DFT results

With r²SCAN, we obtain for the 12 O atoms (those within 4 Å of the defect) at an O vacancy holding one H (charge +1; as H on metal; the missing O was bonded to 1 In and 2 Ga; nearest metals In at 2.0 Å, Ga at 2.7 Å, Ga at 2.9 Å, Zn at 3.2 Å and Zn at 3.3 Å) in reduced-density amorphous InGaZnO₄ (ρ = 4.75 g cm⁻³) (remark: not checked against measurements; a learned potential made the glass; includes a lasting rearrangement of the glass; without the cell's charged background, about 0.2 eV higher per unit of positive charge) a mean initial-state O 1s binding-energy shift (relative to the same atoms without the defect) of 0.04 eV.
With rev-vdW-DF2, we obtain for an ordered monolayer of the silanetriol C10H7F17O3Si (O-H* + R-Si(OH)3 → O-Si(OH)2R* + H2O, R = 1H,1H,2H,2H-perfluorodecyl) on hydroxylated α-cristobalite SiO₂(101) with 4.9 OH/nm² as single silanols (surface density 2.45 molecules per nm², 1 in each cell) (remark: this kind of calculation missed its lab check; such changes were mostly too negative; the silanes aren't cross-linked) a change in work function on coating (the step in the vacuum level, with no band bending) of 0.88 eV.